Simulation summary

| Formula | Case | Functional | Remark | Result |
|---|---|---|---|---|
| crystalline Sr on amorphous HfO2 | - | r2SCAN | a learned potential made the glass; this method failed its lab check | effective work function (EWF) 3.190 eV |
| TiRe(100) [Pm$\bar{3}$m] on top of Zr$_{3}$O(11$\bar{2}$3) [R$\bar{3}$c] | - | r2SCAN+rVV10 | - | work of separation 5.43 J/m^2; shortest distance across the interface 2.21 Å; contact potential difference Φ(TiRe) − Φ(Zr$_{3}$O) 0.72 eV |
| 6H-SiC(000$\bar{1}$)/LaPd$_{5}$ interface | - | r2SCAN with HSE06 band edges | this method failed its lab check | n-type Schottky barrier 1.13 eV; p-type Schottky barrier 1.78 eV |
| Mg replacing Al or Ga at the interface of AlN grown on GaN(0001) | 2.85×10¹⁴ atoms/cm² | HSE06 | - | relative energy (Ga site in bulk-like GaN vs. main interface site) 0.06 eV; energy difference ΔE for Ga-site substitution in the first GaN atomic layer, measured from the main interface site 0.00 eV; relative energy (Al site in bulk-like AlN vs. main interface site) 0.23 eV |
| C(100) [Fd$\bar{3}$m] on top of TiO$_{2}$(112) [I4$_{1}$/amd] | - | r2SCAN+rVV10 | - | shortest distance across the interface 1.24 Å |
| GaP(110)/Ta interface | - | r2SCAN | - | areal energy density of the interface -0.18 J/m^2 |
| KCl(001) with a CuAu(101) overlayer | - | r2SCAN+rVV10 | this method failed a lab check: a work of adhesion's change between two substrates | work of separation 0.45 J/m^2; work of adhesion W$_{ad}$ (at most 2γ_metal) 0.45 J/m^2; contact angle θ 133 ° |
| Ni$_{3}$N(0001) [P6$_{3}$22] deposited on Sb$_{2}$Se$_{3}$(100) [Pnma] | - | r2SCAN+rVV10 with HSE06 band edges | this method failed a lab check: a barrier's change between two metals on one substrate | n-type Schottky barrier 1.00 eV; p-type Schottky barrier 0.34 eV |
| I-42m V3S(110) on R-3m CuInO2(01-12) | - | r2SCAN+rVV10 | this method failed a lab check: work of separation | work of separation 1.57 J/m^2 |
| Co$_{3}$Ga on an Al$_{2}$O$_{3}$ substrate | - | r2SCAN | a learned potential made the glass; this method failed a lab check: effective work function on HfO₂ | effective work function (EWF) 4.279 eV |
| Si(001)/ScNi$_{2}$Ga interface | - | r2SCAN with HSE06 band edges | this method failed its lab check | n-type Schottky barrier 0.25 eV; p-type Schottky barrier 0.87 eV |
| P63/mmc MoSe2(0001) on I4/mmm Na2HgO2(001) | - | r2SCAN+rVV10 with HSE06 band edges | - | valence-band edge of MoSe$_{2}$ above that of Na$_{2}$HgO$_{2}$ -0.30 eV; conduction-band edge of MoSe$_{2}$ above that of Na$_{2}$HgO$_{2}$ -1.69 eV |
| Pnnm NiSb2(101) on Fm-3m CaS(100) | - | r2SCAN+rVV10 | - | shortest distance across the interface 2.90 Å; interface dipole 1.11 eV |
| Si-terminated Ti$_{3}$SiC$_{2}$(0001) with a Sn(100) overlayer | - | r2SCAN+rVV10 | - | work of separation 1.42 J/m^2; work of adhesion W$_{ad}$ (at most 2γ_metal) 1.19 J/m^2; contact angle θ 0 °; separation between the metal and substrate slabs 2.42 Å |
| CuAl(10$\bar{1}$) [C2/m] deposited on TcP$_{3}$(100) [Pnma] | - | r2SCAN+rVV10 with HSE06 band edges | this method failed a lab check: a barrier's change between two metals on one substrate | n-type Schottky barrier 0.30 eV; p-type Schottky barrier 0.65 eV |
| PtSn4 on 3C-SiC(110) | - | r2SCAN | - | areal energy density of the interface 1.90 J/m^2 |